Simulation summary

According to mBEEF, PuF3 (space group No. 194) has a largest single-site spin moment (m_max) of 5.048 Bohr magnetons. At the TM level, NiAg2Mn2O6 (space group R3) shows a largest single-site spin moment (m_max) of 2.711 Bohr magnetons.